Simulation summary

| crystal | space group | system | method | remark | result |
|---|---|---|---|---|---|
| gaseous CF3CO | - | name: trifluoroacetyl radical | binary-encounter-Bethe (BEB) theory on G0W0 levels//ωB97X-D3(BJ) | not checked against measurements | electron-impact total ionization cross section (TICS) at 100 eV 7.70 Å²; electron-impact total ionization cross section (TICS) at 200 eV 7.06 Å²; electron-impact total ionization cross section (TICS) at 500 eV 4.66 Å²; electron-impact total ionization cross section (TICS) at 1000 eV 2.97 Å² |
| clean W(110) | - | band of the wag of CH2 bonded to C and Ru (2 modes per cell) at the reacting site after the step Ru(dmbd)(CO)3 → Ru(dmbd)(CO)2* + CO* (dmbd = 2,3-dimethylbutadiene), A_cell = 1.1 nm² | r2SCAN+rVV10 | such values missed their lab check in r2SCAN+rVV10; the product may have lower forms | intensity-weighted centroid of the harmonic frequencies 925 cm⁻¹; harmonic vibrational frequency upon H-to-D isotopic substitution 717 cm⁻¹ |
| hydroxylated monoclinic HfO2 (-111) facet with 2.3 terminal OH and 2.3 μ-OH groups per nm² | - | Br atom (bonded to Si, and to 2 Hf of the surface) of intact adsorbed SiBr4, adsorbed at a surface density of 0.76 × 10¹⁴ per cm² | PBEsol ΔSCF on r2SCAN+rVV10 geometries | not checked against measurements; partly dissociated, with a bond stretched by over 18%; at best metastable, as a reacted form is lower | Br 3d5/2 BE shift (reference: Br attached to Si in SiBr4 vapor) -2.77 eV |
| threefold-coordinated C with one dangling bond and three C neighbours, near the SiO2/diamond(111) interface | - | 0.7 Å into the diamond from interface 1, total charge 0, reaction: C• + HF → C-F + H | HISS | one path at one site in one model; not checked against measurements | activation energy of the forward reaction 3.43 eV; barrier height for the reverse reaction 1.28 eV; ΔE_rxn 2.14 eV |
| a-InZnO (In:Zn = 1:3) | - | O atom (bonded to 4 Zn; 2.95 Å from the defect) at an O vacancy holding two H (charge +2; as one H on metal and a hydroxyl; the missing O was bonded to 4 Zn; nearest metals Zn at 1.9 Å, Zn at 1.9 Å, Zn at 2.1 Å, Zn at 3.2 Å and Zn at 3.4 Å) | r2SCAN | not checked against measurements; a learned potential made the glass; without the cell's charged background, about 0.2 eV higher per unit of positive charge; with the core hole its sign may differ | O 1s binding energy shift without final-state effects, relative to the O average in the defect-free film 0.62 eV; defect-induced initial-state shift in the O 1s binding energy of the same atom 0.27 eV |
| clean (100) facet of TiN | - | ordered monolayer of the carboxylic acid C7H5F9O2 (R-COOH → RCOO* + ½ H2, R = 1H,1H,2H,2H-perfluorohexyl), packing density 3.2 molecules/nm², 2 per supercell | r2SCAN+rVV10 on rev-vdW-DF2 geometries | not checked against measurements | ΔE_rxn per molecule (vs uncoated surface + gas, negative if favourable) -3.01 eV; bare-substrate work function 2.79 eV |
| Ag diffusion along the coincidence interface of Cu(111) with O-terminated α-quartz SiO2(0001) | - | 4:1 coincidence cell, rotation angle 0°, SiO2 strained by 2.8% and 2.8% | RPBE | the same calculation in r2SCAN missed its lab check; an idealized interface | migration energy of the substitutional silver–copper vacancy complex along [-101] 0.92 eV; migration energy of the substitutional silver–copper vacancy complex along [1-21] 0.92 eV; migration activation energy Em of interstitial(cy) Ag parallel to [-101] 1.56 eV; migration activation energy Em of interstitial(cy) Ag parallel to [1-21] 1.56 eV |
| Al2O3 layer on the (0001) surface of Al0.25Ga0.75N | - | Al atom (bonded to 3 O at 1.79 to 2.00 Å and 1 N at 1.89 Å; 2.2 Å from the defect's centre; 1.1 Å into the amorphous Al2O3 from the interface at the N face (000-1) of Al0.25Ga0.75N) at an O vacancy (charge +2; 1.7 Å into the amorphous Al2O3 from the interface at the N face (000-1) of Al0.25Ga0.75N) in a stack | r2SCAN ΔSCF on HSE06 geometries | atoms' shifts narrowly missed their lab check; one small model of the interface; the glass has partly ordered; includes a wider rearrangement of the stack; the frozen core made Al's shifts 12% off in test molecules; includes this model's interface dipole | Al 2p binding energy minus its average over interior sites of the Al0.25Ga0.75N without the defect 2.86 eV |
| InSb (space group F-43m) doped with 9.0×10²⁰ cm⁻³ C occupying 6.25% of the Sb sublattice | - | periodic impurity array (q = 0), undoped r2SCAN+rVV10 latt. params., w/o SOC | LAK on r2SCAN geometries | not checked against measurements | folding-corrected band slope dE/dk at the Fermi surface relative to the undoped band's 0.94; spectral weight of the band crossing EF after unfolding 87 %; site-projected band weight on C (Fermi surface) 1.3 %; fraction of the band on the replaced host atom prior to doping, at the Fermi surface 4.8 % |
| C | Fd-3m | complex of a substitutional oxygen dopant and a substitutional nitrogen dopant, charge 0, spin 1/2, about Cs symmetry, nucleus: C with 4 C at 1.47 to 1.55 Å, 1.47 Å from the atom with the most spin, mean of 2 alike | HSE06 | - | isotropic ¹³C hyperfine coupling constant -29.6 MHz; axial component b of the carbon-13 hyperfine tensor (A∥ = a + 2b) 1.12 MHz; local spin population from Voronoi analysis -0.004 electrons; site-projected net spin of s character (PAW sphere) -0.005 electrons; spin-up minus spin-down p occupation in the atom's PAW sphere -0.020 electrons |
| shorted capacitor with tetragonal (P42/nmc) HfO2(100) meeting the terminal Ta plane of TaN(111) at both interfaces | - | single-domain abrupt model, 8 cation planes, clamped to the polar phase's lattice, pseudocubic indices, fourfold axis in-plane along the polar phase's long axis, rock-salt TaN strained to the film | RPBE on r2SCAN+rVV10 geometries | not checked against measurements; an electrode reconstructed | magnitude of the out-of-plane electric field in the film 0.1 MV/cm |
| RuAl | Pm-3m | I migration by the interstitial mechanism, at rest I takes a site of Al and pushes that atom out, at the highest saddle for diffusion in three dimensions, I next to 4 Ru and 4 Al, host Ru displaced off the lattice sites | r2SCAN | - | QTAIM atomic charge q(I) -0.73 e; Bader atomic volume of iodine 20.2 Å^3 |
| inward migration of hydrogen at the stepped (211) surface of rhodium | - | H areal density 1.4 nm⁻², initial state: most stable surface site, final state: most stable subsurface site no deeper than 2.15 Å, no tunneling | BEEF-vdW + harmonic transition-state theory on rescaled rev-vdW-DF2 geometries and vibrations | the same calculation in rev-vdW-DF2 missed its lab check | log₁₀(k/s⁻¹) at 200 °C 3.8; log₁₀(k/s⁻¹) at 300 °C 5.4; log₁₀(k/s⁻¹) at 400 °C 6.5 |
| clean wurtzite ZnO(10-10) | - | C atom (in C3H9Si; bonded to 3 H and Si; C-Si 1.86 Å; one of 2 alike) of reacted SiMe3Cl (split into C3H9Si (on O) and Cl (on Zn)), adsorbed at a surface density of 0.75 × 10¹⁴ per cm² | r2SCAN on r2SCAN+rVV10 geometries | other products may be lower | ground-state q_Bader(C) -0.78 e; Q_Bader of C (final state, incl. core-hole charge) -1.43 e; screening electrons gained by the adsorbate with the core hole (Bader count, which overstates charge transfer) 0.13; range of initial-state C 1s core-level shifts among like atoms (max − min) 0.12 eV |
| HfSiO4 | I41/amd | complex of a silicon-on-hafnium antisite defect and a silicon-on-hafnium antisite defect, charge +3, spin 3/2, about C1 symmetry, nucleus: O with 1 Si at 1.68 Å and 1 Hf at 2.18 Å, 2.82 Å from the atom with the most spin | r2SCAN on HSE06 geometries | in a test radical the isotropic part was over 25% off the all-electron value | ¹⁷O isotropic hyperfine coupling constant -31.5 MHz; ¹⁷O anisotropic hfi parameter (A∥ − a)/2 -37.8 MHz |
| gas-phase abstraction Rh(EtCp)(chd) + OH → Rh(cyclo[C(CHCH3)CHCHCHCH])(chd) + H2O | - | chd: 1,3-cyclohexadiene | PBE0-D3(BJ)//ωB97X-D3(BJ) | the same calculation in ωB97M-V missed its lab check on activation energies; a lower saddle may exist | enthalpy of activation at 298 K (doublet pathway, from separated reactants) -19.2 kJ mol⁻¹ |